{"formula": "cubic BAs", "sg": "F-43m", "case": "Zn_i defect, ground-state configuration along the migration path", "xc": "r²SCAN", "remark": "not checked against measurements", "one third of the trace of the isotropic elastic dipole tensor, Tr(P)/3, in the +2 charge state with the Fermi energy at the valence-band edge (positive if the defect expands the lattice) [eV]": 14.4}
{"formula": "cubic Ni3 Si1", "sg": "Pm-3m", "case": "iodine trapped by the nickel vacancy, I with 11 Ni and 1 Si neighbors, one Si leaving its site to form the antisite Si_Ni, incl. vacancy formation, μ_I from I2(g), μ_Ni from pure Ni", "xc": "RPBE on rescaled r2SCAN geometries", "remark": "not checked against measurements", "dissolution energy neglecting zero-point vibrations [eV]": 4.91, "solution energy including r2SCAN zero-point energy [eV]": 4.93}
{"formula": "reaction HCOOH* → HCO* + OH* on Rh(111) precovered with 1.9 (EtCp) per nm²", "case": "cell cross-section 1.57 nm^2", "xc": "r2SCAN+rVV10//rev-vdW-DF2", "remark": "not checked against measurements; the slab's lower magnetic state isn't used", "ΔE_r (each adsorbed species calculated separately) [eV]": -0.37}
{"formula": "cubic diamond (C)", "case": "(C_i + B_C) complex, charge 0, spin 1/2, about Cs symmetry, nucleus: C with 3 C at 1.25 to 1.44 Å and 1 B at 1.89 Å, part of the defect, 1.25 Å from the atom with the most spin", "xc": "r2SCAN on HSE06 geometries", "remark": "in a test radical the isotropic part was over 25% off the all-electron value", "isotropic HFCC for ¹³C [MHz]": -38.5, "anisotropic ¹³C HFC A_aniso (A∥ = A_iso + 2A_aniso) [MHz]": -6.06}